Ag3Co3Ru2 (space group No. 25) by HSE12 -> density of states N(E) averaged over approximately EF ± 0.2 eV 0.233 states/eV per atom, spin polarization P close to the Fermi level -18.65 %, largest atomic spin magnetic moment 2.362 μB
δ-Al3Pd2 by DFT-LDA -> density of states N(E) averaged over approximately EF ± 0.2 eV 0.232 states/eV per atom
SnZn3Rh4 (space group No. 139) by optB86b-vdW -> density of states N(E) averaged over approximately EF ± 0.2 eV 0.318 states/eV per atom
Sn3Pd3Cu4 (space group No. 156) by DFT (PBEsol) (remark: doubtful) -> density of states N(E) averaged over approximately EF ± 0.2 eV 0.464 states/eV per atom
CoRuTa (space group No. 194) by r2SCAN meta-GGA (remark: doubtful: the average over energy may be far from the value at the Fermi level itself, and can even change the other way) -> density of states N(E) averaged over approximately EF ± 0.2 eV 0.601 states/eV per atom
CdIr7 (space group No. 225), cell parameters taken from Ir7Ga by HSE06 hybrid DFT (remark: doubtful) -> density of states N(E) averaged over approximately EF ± 0.2 eV 0.517 states/eV per atom
SbSe2 (space group No. 164) by mBEEF -> density of states N(E) averaged over approximately EF ± 0.2 eV 0.568 states/eV per atom, average electron speed at the Fermi level 4.426 10⁵ m/s
Ti2CdCl4 (space group C2/m), on the lattice of Ti2CdBr4 by DFT (PBEsol) -> density of states N(E) averaged over approximately EF ± 0.2 eV 0.396 states/eV per atom, Hill-averaged shear modulus GH 7.91 GPa, polycrystalline Young's modulus (Hill) 17.02 GPa, Poisson's ratio (Voigt–Reuss–Hill average) 0.075, longitudinal wave velocity of the polycrystalline aggregate 2.390 km/s, transverse wave speed cT in a polycrystalline solid 1.620 km/s
Zr2MgN (space group No. 12) by MS0 (remark: doubtful) -> density of states N(E) averaged over approximately EF ± 0.2 eV 0.647 states/eV per atom, average electron speed at the Fermi level 3.233 10⁵ m/s
Al3Ni3MoNb (space group No. 25) by r2SCAN meta-GGA -> density of states N(E) averaged over approximately EF ± 0.2 eV 0.778 states/eV per atom
Ni7Mg (space group Fm-3m) by MS-B86bl -> density of states N(E) averaged over approximately EF ± 0.2 eV 0.942 states/eV per atom, spin polarization P close to the Fermi level -62.46 %, largest atomic spin magnetic moment 0.702 μB
MoW2S4Se2 (space group P-3m1) by rev-vdW-DF2 -> density of states N(E) averaged over approximately EF ± 0.2 eV 0.411 states/eV per atom